Calculated properties

Task: estimate the r2SCAN+rVV10 result for WF6/β-Si3N4(10-10) (clean surface) (coverage 0.76 per nm², intact) (remark: the gap nearly closes, so it's sensitive to the cell and method; at best metastable, as a reacted form is lower in r2SCAN+rVV10; a bond of the surface opens).
Answer: net Bader charge on the adsorbate -0.97 e, vacuum level shift on adsorption -0.53 eV and magnitude of the adsorbate's Hirshfeld spin moment 1.07 μB

Task: estimate the PBEsol on HSE06 geometries result for the Sn–Sn complex (Sn(Si)–Sn(Si)) in alpha-quartz SiO2 [P3221] (charge -1, spin 1/2, about C1 symmetry, nucleus: O with 1 Si at 1.60 Å and 1 Sn at 1.97 Å, 3.86 Å from the atom with the most spin) (remark: a lower, rearranged state exists).
Answer: isotropic ¹⁷O hyperfine coupling a -72.1 MHz, axial ¹⁷O hyperfine coupling b (A∥ = a + 2b) -14.5 MHz, quadrupole coupling eQVzz/h of ¹⁷O -4.73 MHz and net spin on the atom (in its Voronoi cell) 0.099 electrons

Q: What does BEEF-vdW on rev-vdW-DF2 geometries give for an ordered monolayer of the thiol C11H25NS (R-SH → RS* + ½ H2, R = 11-aminoundecyl) on clean Cu(100) (4.51 molecules per nm², 2 per cell) (remark: not checked against measurements)?
A: The work function of the uncoated surface is 4.73 eV.

Q: What does r2SCAN with semicore states give for a Ga atom (bonded to 5 O at 1.85 to 1.98 Å) in amorphous In-Ga-Zn oxide (In:Ga:Zn = 2:3:1) (defect-free, quenched sample 5) (remark: such values missed their lab check; a learned potential made the glass; the sign means little, as η is near 1)?
A: The quadrupole coupling C_Q of ⁷¹Ga is 14.0 MHz.

Q: What does DFT-PBEsol give for Ge impurity at the Σ5 (310)[001] symmetric tilt grain boundary in face-centered cubic Ir (one solute atom per 0.94 nm²) (remark: only its sign in r2SCAN was checked against measurements)?
A: The Rice-Wang change in the work of separation per solute atom (negative if embrittling) (solute left where the cleavage finds it) is -0.48 eV.

Q: What does DFT-HSE06 give for Ir in an interstitial position (Ir(i)) in wurtzite GaN (charge +2, spin 1/2, about Cs symmetry, nucleus: N with 1 Ir at 1.74 Å and 2 Ga at 1.90 to 2.12 Å, 1.74 Å from the atom with the most spin) (remark: this charge is never the stable one)?
A: The isotropic ¹⁴N hyperfine coupling a is 11.1 MHz, the axial ¹⁴N hyperfine coupling b (A∥ = a + 2b) is 16.7 MHz, the net spin on the atom (in its Voronoi cell) is 0.312 electrons, the net s spin on the atom (in its PAW sphere) is 0.008 electrons and the net p spin on the atom (in its PAW sphere) is 0.213 electrons.

Q: What does RPBE on r2SCAN geometries give for one impact of a neutral 15 eV Ar atom on bare TiN(100) (incident along the normal, aimed at a point 0.1 Å from the highest atom, which is N, on a line that passes 0.10 Å from N at the top and 0.10 Å from Ti 2.2 Å below the top, slab at 0 K, at the moment of the greatest force on the projectile) (remark: not checked against measurements; one trajectory, not a mean)?
A: The potential energy (relative to the slab at rest and the projectile far away) is 10.63 eV.

Q: What does PBEsol ΔSCF on r2SCAN+rVV10 geometries give for a surface Zn atom (bonded to 3 O, and to N of the adsorbate; 1.2 Å below the adsorbate-free surface's top heavy atom) beside the adsorbed product of the step O-H* + SnMe(NMe2)3 → O-SnMe(NMe2)2* + HNMe2 on (0001)-oriented wurtzite-phase ZnO, surface-hydroxylated to 5.6 bridging OH groups/nm² (coverage 0.92 per nm²) (remark: its lab check passed, but had no case like this; the slab has an unscreened polarization field; the slab's own field lowers the top's lines by roughly 0.2 eV against the substrate's; its calibration, in a metal, may not carry over; the product may have lower forms)?
A: The core-level Zn 2p3/2 binding energy (from the vacuum level of the adsorbate-free surface, calibrated to one measured line) is 1024.10 eV.

Q: What does DFT-r2SCAN give for Zn2SnO4 (P4122) with Mo at 3.12% of the Zn positions and a dopant density of 7.7×10^20 cm^-3 (periodic array of neutral dopants, site beside 6 O, at the undoped r2SCAN lattice, no spin-orbit coupling) (remark: not checked against measurements)?
A: The calculated mean energy of the majority-spin Mo d level in the gap (above the valence band edge) is 1.74 eV, the calculated bottom of the majority-spin Mo d level in the gap (above the valence band edge) is 1.55 eV, the calculated top of the majority-spin Mo d level in the gap (above the valence band edge) is 1.88 eV, the filling of the majority-spin Mo d level in the gap is 100 % and the share on Mo of the majority-spin Mo d level in the gap is 79 %.

Task: estimate the HSE06 on r2SCAN geometries result for hydrogen-doped cubic SrTiO3 (space group Pm-3m), 2.08% O-site substitution, 1.0×10²¹ cm⁻³ (periodic array of neutral dopants, at the undoped r2SCAN lattice, no spin-orbit coupling) (remark: not checked against measurements).
Answer: band velocity relative to the undoped band's (corrected for the array's band folding, at the Fermi surface) 0.97, spectral weight kept by the unfolded band (at the Fermi surface) 98 %, share of the band on H (at the Fermi surface) 0.0 % and share of the band on the replaced atom before doping (at the Fermi surface) 0.0 %

Task: estimate the r2SCAN on HSE06 geometries result for the vacancy–Ge complex (V(O)–Ge(Zr)) in monoclinic ZrO2 (charge +1, spin 1/2, on the O site with 3 Zr at a mean 2.09 Å, about C1 symmetry, nucleus: O with 1 Ge at 2.09 Å and 3 Zr at 2.15 to 2.29 Å, 2.09 Å from the atom with the most spin) (remark: this charge is never the stable one; in a test radical the isotropic part was over 25% off the all-electron value).
Answer: isotropic ¹⁷O hyperfine coupling a -77.2 MHz and axial ¹⁷O hyperfine coupling b (A∥ = a + 2b) -15.8 MHz

Q: What does B3LYP-D4/C-PCM give for the second transition state in the aqueous cleavage of the Si-H bond of Si-H on the dimer of a nine-atom cage cut from Si(100) and capped with H (a cluster model of silicon) by water (helped by NH3) (3 further explicit waters, etchant at 1 mol/L, associative path; at this point: Si-H breaks and 2 H transfers)?
A: The Si-H distance (bond to the leaving group) is 2.306 Å and the magnitude of the imaginary frequency is 772 cm-1.

Task: estimate the DFT-HSE06 result for interstitial H in amorphous In-Ga-Zn oxide (In:Ga:Zn = 5:1:3) (Fermi level at the conduction band minimum, against ½H2) (remark: a learned potential made the glass; the activation energy is too high, to judge by measurements).
Answer: standard deviation over samples of the lowest formation energy plus long-range migration barrier (charge +1) 0.07 eV

Task: estimate the rev-vdW-DF2 result for CH3O(ads) on CH2CHCHCH2-precovered Mo(110) with a CH2CHCHCH2 areal density of 1.8 × 10^14 cm⁻² (1.12 nm² cell) (remark: the layer has a lower arrangement that the search missed).
Answer: shortest bond from adsorbate O to surface Mo 2.13 Å, C-H bond length within the adsorbate 1.10 Å and C-O bond length within the adsorbate 1.44 Å

Q: What does r2SCAN+rVV10//rev-vdW-DF2 give for Al(CH3)2 adsorbed on Al-terminated Ni2Al3(10-11) (remark: the same calculation in rev-vdW-DF2 missed its lab check)?
A: The formation energy (against Al(s), CH4(g) and H2(g)) is 0.41 eV.

Task: estimate the DFT-r2SCAN result for the vacancy–N complex (V(As)–N(As)) in zinc blende GaAs (charge +1, C1 symmetry, local vibrational mode: the 2nd highest of 3) (remark: the cell may be too small).
Answer: harmonic wavenumber 435 cm-1, harmonic wavenumber (64-site cell, one k-point) 436 cm-1 and harmonic wavenumber (¹⁵N in place of ¹⁴N at the defect's N) 421 cm-1

Task: estimate the r2SCAN molecular dynamics result for a lattice As atom given an initial recoil energy in AlAs [F-43m] (bonded to 4 Al, 144-atom cell at 0 K, kicked along [-0.2 -1 -0.57], 29° from pointing at a bonded neighbour, on a line that passes 1.2 Å from the Al atom 2.1 Å ahead, one trajectory after a recoil of 29.7 eV).
Answer: potential energy over the perfect crystal's (at 6.49 fs) 2.13 eV, potential energy over the perfect crystal's (at 7.82 fs) 3.13 eV, potential energy over the perfect crystal's (at 12.03 fs) 6.42 eV, potential energy over the perfect crystal's (at 18.39 fs) 6.77 eV, potential energy over the perfect crystal's (at 27.73 fs) 7.99 eV and potential energy over the perfect crystal's (at 40.52 fs) 11.75 eV

Task: estimate the r2SCAN with a full core hole result for an O atom (neighbours Ga at 1.87 Å (which has 4 O), Ga at 1.92 Å (4 O), In at 2.33 Å (6 O), In at 2.34 Å (5 O); 2.58 Å from the defect) at an O vacancy (charge +2; the missing O was bonded to 2 In and 2 Ga; nearest metals Ga at 2.2 Å, Ga at 2.3 Å, In at 2.3 Å, In at 2.4 Å and Ga at 3.6 Å) in a-InGaO (In:Ga = 3:1) (1 eV broadening, energy scale calibrated to ZnO's measured peak) (remark: such values missed their lab check; a learned potential made the glass).
Answer: onset of the O K-edge absorption (where the cross-section reaches 0.25 Mb) 532.42 eV, centroid of the O K-edge absorption (over 528 to 548 eV) 538.69 eV, peak energy of the O K-edge absorption (1st of 3 peaks) 533.9 eV, peak energy of the O K-edge absorption (2nd of 3 peaks) 539.4 eV and peak energy of the O K-edge absorption (3rd of 3 peaks) 547.1 eV

Q: What does r2SCAN+rVV10 give for the band of the scissor of NH2 bonded to two Hf (2 modes per cell) at the reacting site before the step N-H* + MoO2Cl2 → N-MoO2Cl* + HCl on aminated monoclinic HfO2(001) with surface densities of 3.8 bridging NH2/nm² and 3.8 bridging OH/nm² (1.1 nm² cell) (remark: not checked against measurements)?
A: The infrared intensity (per cell, field normal to the surface) is 44 km/mol.

Task: estimate the r2SCAN with HSE06 band edges result for W replacing Ba (W(Ba)) in rhombohedral TiBaO3 [R3m] (in the growth that favours it most, with chemical potentials relative to the elements of 0 eV for W and -3.45 eV for Ba) (remark: not checked against measurements).
Answer: formation energy with Fermi level at valence band top (charge +4) -8.34 eV, formation energy with Fermi level at valence band top (charge +3) -5.55 eV, formation energy with Fermi level at valence band top (charge +2) -2.49 eV and formation energy with Fermi level in mid gap -0.42 eV

Task: estimate the r2SCAN on r2SCAN+rVV10 geometries result for one Ne atom in a-GeSe2 (remark: not checked against measurements; a learned potential made the glass; in some cells the top is approximate, as no saddle converged).
Answer: barrier to permeation (highest point of the easiest path through the glass, relative to the free gas, median over 5 cells) 0.40 eV and barrier to diffusion (highest point of the easiest path through the glass, relative to the lowest site, median over 5 cells) 0.45 eV

Q: What does DFT-r2SCAN give for In2O3 [Ia-3] (bixbyite-type structure, in shear on (011) along [100], other stresses relaxed)?
A: The strain energy (at 1.4% shear strain) is 0.5 meV/atom, the strain energy (at 3.5% shear strain) is 3.2 meV/atom, the strain energy (at 7% shear strain) is 13.0 meV/atom, the strain energy (at 10.5% shear strain) is 29.1 meV/atom, the strain energy (at 14% shear strain) is 51.3 meV/atom and the strain energy (at 17.5% shear strain) is 79.2 meV/atom.

Task: estimate the r2SCAN ΔSCF on r2SCAN+rVV10 geometries result for a C atom (bonded to 2 H, C and Zn, and to Al of the surface; C-C 1.57 Å, C-Zn 1.96 Å, C-surface Al 2.20 Å) of intact adsorbed ZnEt2 on partially F-terminated AlN(0001) (three F to every four top Al atoms) (coverage 1.00 per nm²) (remark: not checked against measurements; the slab has an unscreened polarization field; at best metastable, as a reacted form is lower; a bond of the surface opens).
Answer: core-level C 1s binding-energy shift (relative to C bonded to 2 H, C and Zn in gaseous ZnEt2) 0.80 eV, initial-state part of the C 1s shift (relative to C bonded to 2 H, C and Zn in gaseous ZnEt2) 2.19 eV and final-state (screening) part of the C 1s shift (relative to C bonded to 2 H, C and Zn in gaseous ZnEt2) -1.39 eV

Task: estimate the DFT-r2SCAN result for Al2S2Se quintuple layer of α-In2Se3 type (S-Al-Se-Al-S from the top) (in a form with sixfold metals and the middle anion centred (AbCaB), on the polar form's lattice) (remark: not checked against measurements).
Answer: energy relative to the polar form 149.02 meV per 5-atom cell

Q: What does RPBE//r2SCAN+rVV10 give for the reaction Ga* + 3 F* + 3 HCOOH(g) → Ga vacancy + Ga(HCOO)3(g) + 3 HF(g) at a top Ga atom (originally bonded to 5 F) on amorphous GaF3 (1.39 nm² cell) (remark: r2SCAN+rVV10 missed its lab check on which materials etch; one site of one small amorphous model)?
A: The overall reaction energy per atom removed is 1.59 eV.

Task: estimate the transition-state theory on r2SCAN+rVV10 result for a single Sn_ad on clean Al2O3(0001) (α phase) (remark: this method missed its lab check on barriers).
Answer: rate per path of hopping in the easiest direction (25 °C) 690000 s⁻¹, rate per path of hopping in the easiest direction (100 °C) 1.3e+07 s⁻¹, rate per path of hopping in the easiest direction (250 °C) 3.5e+08 s⁻¹ and rate per path of hopping in the easiest direction (400 °C) 2.2e+09 s⁻¹

Task: estimate the r2SCAN+rVV10 result for a single Ag adatom on bare TaC(100) (remark: this method missed its lab check on metal adatoms).
Answer: adsorption energy from the free atom (negative if bound) -1.809 eV

Task: estimate the RPBE on r2SCAN geometries result for Zn replacing N (Zn(N)) in TaN [P-62m] (remark: not checked against measurements; may not be converged with the cell's size).
Answer: solution energy (against bulk Zn and N2) 7.31 eV

Task: estimate the rev-vdW-DF2 result for the reaction CH2CHCH2* → CH2CHCH* + H* on Ni-terminated δ-Ni2Si(100) (axes b < a < c) precovered with 11.5 Si per nm² (1.05 nm² cell) (remark: the barrier may be too high, as the path starts above the reactants' lowest state; the surface itself rearranges).
Answer: C-H distance in the transition state (breaking bond) 1.32 Å, magnitude of the transition state's imaginary frequency (rigid slab) 685 cm-1, net Bader charge on the adsorbate in the transition state -1.11 e and zero-point correction to the forward barrier -0.19 eV

Q: What does DFT-HSE06 give for Br replacing P (Br(P)) in ordered In0.5Al0.5P [P-4m2]?
A: The transition level above valence band (+2/0) is 1.55 eV and the transition level below conduction band (+2/0) is 0.72 eV.

Q: What does ωB97M-V//r2SCAN+rVV10 give for HNMe2 adsorbed on bare Ge(111), with adatoms and rest atoms (2×2) (coverage 0.60 per nm², intact) (remark: the same calculation in r2SCAN+rVV10 missed its lab check)?
A: The adsorption energy (negative if bound) is -0.89 eV.

Task: estimate the r2SCAN with half a core hole result for an O atom (neighbours Ga at 1.83 Å (which has 4 O), Zn at 1.98 Å (5 O), In at 2.14 Å (6 O), Zn at 2.35 Å (5 O)) in amorphous 5:1:6 indium-gallium-zinc oxide (defect-free, quenched sample 5, 1 eV broadening, energy scale calibrated to ZnO's measured peak) (remark: such values missed their lab check; a learned potential made the glass).
Answer: onset of the O K-edge absorption (where the cross-section reaches 0.25 Mb) 531.99 eV, centroid of the O K-edge absorption (over 528 to 548 eV) 538.83 eV, peak energy of the O K-edge absorption (1st of 2 peaks) 535.5 eV and peak energy of the O K-edge absorption (2nd of 2 peaks) 538.0 eV